Calculated properties

formula  symmetry  system  method  remark  surface energy σ [J m⁻²]
(11-21)-oriented BaNiCu4 surface  No. 187  without spin polarization  r2SCAN  -  0.92
half-Heusler LiGaSn  F-43m  (111) surface  r2SCAN  -  0.82
(031)-oriented CaBiZnVO6 surface  No. 40  -  r2SCAN  -  0.56
(101)-oriented SrCu2Si2 surface  No. 139  -  PBEsol  -  1.23
(115)-oriented Fe3Pt5Si surface  No. 123  -  r2SCAN  -  1.77
(10-10)-oriented Zr16Si4C5N15 surface  No. 156  -  r2SCAN  -  2.26
(210)-oriented Pt21As8 surface  No. 225  -  r2SCAN+rVV10  perhaps lowered by a distortion  0.72
(210)-oriented Hf2In4Sn surface  No. 127  -  PBEsol  -  1.10
(001)-oriented V5B12 surface  No. 12  -  r2SCAN  -  1.62
(103)-oriented UCo2B2 surface  No. 139  without spin polarization  PBEsol  -  2.41
(01-12)-oriented LuTa3Re3Os surface  No. 166  -  r2SCAN  -  2.98
(210)-oriented BaPbTe2 surface  No. 227  -  r2SCAN  -  0.33
(101)-oriented defect pyrochlore CsTaTeO6 surface  No. 74  -  r2SCAN  may be polar  1.21
Sr8CrSn7O24  P-1  (001) surface  r2SCAN  -  1.28
Th3Pt4  R-3  (3-1-21) surface  r2SCAN  perhaps lowered by a distortion  1.33
(121)-oriented La3Sc5O12 surface  No. 6  -  r2SCAN  -  1.26
(001)-oriented MnPtCd surface  No. 44  -  r2SCAN  -  1.03
Ti6O7N3  Cm  (110) surface  r2SCAN  -  0.99
(113)-oriented CaNi2O4 surface  No. 70  -  r2SCAN  may be polar  0.89
(01-1)-oriented Ni7RhAs7Se8S surface  No. 1  -  r2SCAN  -  0.48
(001)-oriented Pa3BrO8 surface  No. 12  -  r2SCAN+rVV10  -  0.46
(102)-oriented LaNi2SbP surface  No. 129  without spin polarization  r2SCAN  -  1.04
(111)-oriented Sc6WN8 surface  No. 225  -  r2SCAN  -  2.35
(100)-oriented GeSe surface  No. 29  -  r2SCAN+D4  -  0.19